formula & symmetry & case & functional & remark & result \\
\hline
Ga$_{2}$PdCo$_{2}$IrMn$_{2}$ & P4mm & - & MACE-MPA-0 (machine-learned potential) & - & energy difference ΔE with respect to the P$\bar{4}$m2 ordered configuration 46.58 meV atom⁻¹ \\
sodium cadmium tin chloride Na$_{2}$CdSnCl$_{6}$ & R3 & - & DFT (PBEsol) & - & bulk modulus B 29 GPa \\
iron palladium boride FePdB$_{2}$ & Imma & spins ferromagnetic & DFT (r2SCAN) & doubtful: it includes the strain energy of another functional's geometry & formation energy per atom 0.0 eV per atom \\
Ta-W-Mo-Co compound Ta$_{2}$WMoCo$_{8}$ & P3m1 & - & optB88-vdW & doubtful: it includes the strain energy of another functional's geometry & formation energy per atom -0.1 eV per atom \\
strontium dioxide & Pnma & - & DFT (LDA) & - & calculated lowest direct band-gap energy E$_{dir}$ 2.749 eV \\
Hg5Zn2Se3Te4 & R3m & - & PET-OMAD-S (machine-learned potential) & - & Voigt–Reuss–Hill shear modulus 14.49 GPa; polycrystalline Young's modulus (Hill) 39.36 GPa; elastic stiffness constant C$_{11}$ 69.32 GPa; elastic stiffness constant C$_{12}$ 35.38 GPa; elastic stiffness constant C$_{13}$ 32.03 GPa; elastic stiffness constant C$_{33}$ 78.29 GPa \\
hafnium silicide Hf$_{3}$Si & Cmcm & - & BEEF-vdW & - & formation energy per atom -0.3 eV per atom \\
CeSeF & P4/nmm & - & SevenNet-l3i5 (machine-learned potential) & - & formation energy per atom -2.8 eV per atom \\
Ga$_{2}$NiIr$_{2}$Zr$_{3}$Mg & Amm2 & - & TPSS & doubtful: it includes the strain energy of another functional's geometry & formation energy per atom -0.7 eV per atom \\
Ga$_{7}$P$_{5}$Sb$_{2}$ & R3m & +1.5% biaxial strain in the (10-10) plane & hybrid DFT (HSE06) & - & calculated band gap E$_{g}$ 0.2 eV \\
monoclinic Sr2MnWO6 & P21/c, monoclinic & - & hybrid DFT (HSE06) & not the ground state & formation energy per atom -2.6 eV per atom \\
Ag-Cu-In compound Ag$_{4}$CuIn & F$\bar{4}$3m & - & LDA (VWN) & - & mean density of states in a window of roughly ±0.2 eV centred on E$_{F}$ 0.328 states/eV per atom \\
AgAuAl2O4 & P-6m2 & - & DFT (LDA) & - & formation energy per atom -2.3 eV per atom \\
C49 zirconium disilicide & - & - & r2SCAN+rVV10 & - & mean density of states in a window of roughly ±0.2 eV centred on E$_{F}$ 0.229 states/eV per atom \\
Cr-Fe-Ga compound Cr$_{2}$FeGa & F$\bar{4}$3m & - & DFT (PBEsol) & doubtful & lowest zone-centre optic mode frequency (negative when imaginary) 123.5 1/cm \\
La8Sb2Te4SeS & C2/m & - & DFT (r2SCAN) & - & bulk modulus B 60 GPa \\
Fe-Pt-Cu compound FePt$_{9}$Cu$_{2}$ & P4/mmm & - & DFT (PBEsol) & - & mean atomic volume 14 Å³/atom \\
Ta-Co compound TaCo$_{2}$ & Fd$\bar{3}$m & -4.5% uniaxial strain along [111], other dimensions held & EAM (force field) & - & strain energy E$_{s}$ 27.25 meV atom⁻¹; uniaxial stress σ (positive in tension) -15.56 GPa \\
MgPb$_{4}$S$_{2}$Se$_{3}$ & R$\bar{3}$m & - & PBE0 & - & calculated lowest direct band-gap energy E$_{dir}$ 1.468 eV \\
In6AlP3As4 & R3m & - & DFT (PBEsol) & - & formation energy per atom -0.1 eV per atom \\
lead monosulfide & Amm2 & +1.5% biaxial strain in the (001) plane, other dimensions held & DFT (r2SCAN) & - & strain energy E$_{s}$ 1.343 meV atom⁻¹; mean in-plane stress σ$_{∥}$ (positive = tensile) 0.503 GPa \\
Au2HgGeS3Se & Cm & - & DFT (PBEsol) & doubtful & calculated lowest direct band-gap energy E$_{dir}$ 0.272 eV \\
zirconium tungsten niobium carbide ZrW$_{2}$NbC$_{4}$ & C2/m & +1.6% biaxial strain in the (001) plane & AM05 & - & mean density of states in a window of roughly ±0.2 eV centred on E$_{F}$ 0.290 states/eV per atom \\
Cd$_{4}$S$_{2}$SeTe & P3m1 & - & DFT (r2SCAN) & - & Voigt–Reuss–Hill shear modulus 15.33 GPa; polycrystalline Young's modulus (Hill) 41.89 GPa; elastic stiffness constant C$_{11}$ 73.84 GPa; elastic stiffness constant C$_{12}$ 43.35 GPa; elastic stiffness constant C$_{13}$ 37.73 GPa \\
MgNi2B2 & I4/mmm & - & DFT (LDA) & - & mean atomic volume 9 Å³/atom \\
Rb2PdH6 & Fm-3m & +1% biaxial strain in the (001) plane & PBEsol0 & - & calculated lowest direct band-gap energy E$_{dir}$ 5.187 eV; strain energy E$_{s}$ 0.280 meV atom⁻¹; mean in-plane stress σ$_{∥}$ (positive = tensile) 0.271 GPa \\
VNiSi & Pnma & -2% biaxial strain in the (010) plane & PET-OMat-S (machine-learned potential) & - & strain energy E$_{s}$ 9.157 meV atom⁻¹; mean in-plane stress σ$_{∥}$ (positive = tensile) -6.098 GPa \\
U-Ru-Rh-Sn compound U$_{3}$RuRh$_{2}$Sn$_{3}$ & P$\bar{6}$ & +1.5% biaxial strain in the (0001) plane & optB88-vdW & - & net magnetic moment μ 0.6 μB per atom \\
lanthanum silver sulfide La$_{5}$AgS$_{8}$ & I$\bar{4}$ & +0.8% biaxial strain in the (100) plane & DFT (PBEsol) & - & mean atomic volume 23 Å³/atom \\
Ti-Ag compound Ti$_{2}$Ag & I4/mmm & - & r2SCAN+D3(BJ) & - & mean atomic volume 17 Å³/atom \\
ytterbium oxysulfide & P$\bar{3}$m1 & at 3 GPa & PET-OMat-S (machine-learned potential) & - & elastic stiffness constant C$_{44}$ 87.24 GPa; VRH Poisson's ratio 0.284; isotropic aggregate V$_{P}$ 5.097 km/s; isotropic aggregate V$_{S}$ 2.797 km/s; Θ$_{D}$ (elastic) 374.1 K \\
nickel tantalate & Cmmm & - & DFT (LDA) & not the ground state & net magnetic moment μ 0.2 μB per atom \\